Ni2Al3 in P-3m1, Os migration by the vacancy mechanism, on Al's site, paired with a vacancy of Al by DFT-r2SCAN (remark: this method missed its lab check) → activation energy of diffusion at a fixed vacancy concentration 1.19 eV
MoP (molybdenum phosphide) in P-6m2, vacancy-assisted Zn migration, substitutional on the Mo site, paired with V_Mo by DFT-r2SCAN (remark: this method missed its lab check; a structure wasn't relaxed in its final electronic state; a saddle isn't fully relaxed) → activation energy of diffusion at a fixed vacancy concentration 3.58 eV
VN (vanadium mononitride) in P-6m2, vacancy-assisted Li migration, on the V sublattice, in a pair with one V vacancy by RPBE on r2SCAN geometries (remark: the same calculation in r2SCAN missed its lab check; a structure wasn't relaxed in its final electronic state) → activation energy of diffusion at a fixed vacancy concentration 1.65 eV
Ti2AlC in P63/mmc, Li migration by the vacancy mechanism, on Al's site, paired with a vacancy of Al by DFT-r2SCAN (remark: this method missed its lab check; a structure wasn't relaxed in its final electronic state) → activation energy of diffusion at a fixed vacancy concentration 0.80 eV